DFT results

| Formula | Symmetry | Case | Functional | Result |
|---|---|---|---|---|
| MnPt3 | P63/mmc | - | hybrid DFT (HSE06) | calculated band gap 0.00 eV |
| Rh4Sc | C2/m | lanthanum at the scandium position (La_Sc), 1/6 substitution | AM05 | density of states within about 0.4 eV of the Fermi level 1.130 states/eV per atom |
| Heusler Co2GaTa(110) surface | - | 6.2 Å thick | DFT (PBEsol) | mean distance to the nearest neighbour 2.464 Å; distance between the film's outermost nuclei 4.400 Å; shortest distance between two atoms 2.420 Å |
| FeMgPtRh | F-43m | - | hybrid DFT (HSE06) | density of states within about 0.2 eV of the Fermi level 0.320 states/eV per atom; spin polarisation near the Fermi level -9.36 %; largest spin moment on one atom 3.784 μB |